First-principles data

r2SCAN predicts that BaHg2Tl2 (space group No. 136) has an energy of formation of -0.4 eV per atom.
r2SCAN gives YMg11Ni (space group C2/m) a volume of 22 Å³ per atom.
r2SCAN+rVV10 predicts that C4H10Cl4S2Te (space group No. 4) has a mean electron mass of 2.10 electron masses.
r2SCAN predicts that ScZr2Ni9 (space group No. 123) has an interband ε2 (0.5 eV) of 4.0, an interband ε2 (0.75 eV) of 3.9, an interband ε2 (1 eV) of 11, an interband ε2 (1.25 eV) of 19, an interband ε2 (1.5 eV) of 43 and an interband ε2 (2 eV) of 46.
r2SCAN+U+rVV10 gives FePtCl6·6H2O (space group No. 2) a distance to the next valence band of its spin of 1.88 eV and a distance to the valence top of the other spin of 1.50 eV.
r2SCAN predicts that ScZr2TiCo2 (space group No. 72) has a field gradient Vzz (Sc) of -1.68 ×10²¹ V/m², a field gradient's asymmetry (Sc) of 0.97, a quadrupole coupling size (Sc) of 8.93 MHz, a highest NQR line (Sc) of 1.72 MHz, a field gradient Vzz (Zr) of 7.04 ×10²¹ V/m² and a field gradient's asymmetry (Zr) of 0.07.
r2SCAN+rVV10 predicts that Cs2LiScBi2 (space group No. 72) has a theoretical least direct gap with spin-orbit coupling of 0.97 eV.
r2SCAN predicts that La2In3Al (space group Fmmm) (remark: metallic, and in good metals electrons carry most of the heat) has a bulk over shear modulus of 1.65, a longitudinal sound speed of 3.91 km/s, a transverse sound speed of 2.26 km/s, a mean sound speed of 2.51 km/s, a Debye temperature of 248 K and a minimum lattice thermal conductivity of 0.52 W/(m K).